First-principles data

DFT (PBEsol) gives the band of the bend of OH bonded to Hf (one mode per cell) at the reacting site after the step Hf-O-H* + SiH(NMe2)3 → Hf-O-SiH(NMe2)2* + HNMe2 (earlier: HfCl4 binds at O-H and loses Cl as HCl, then H2O replaces the grafted group's Cl with OH, releasing HCl (three times)) on hydroxylated α-cristobalite SiO2(101) (single silanols, 4.9 OH/nm²) (1.6 nm² cell) (remark: not checked against measurements; the product may have lower forms; less sure, as it couples to atoms that were held; rough, from few k-points) an IR band intensity per simulation cell (sum over both field directions parallel to the surface) of 420 km/mol.